Calculated properties

Task: estimate the DFT (r2SCAN) result for orthorhombic ordered Hf1.5Zr0.5O3 (space group Cmm2).
Answer: bulk modulus 257 GPa

Task: estimate the DFT (r2SCAN) result for the (110) surface of orthorhombic SrGa2B2O7 (space group Cmcm).
Answer: surface energy 1.0 J/m2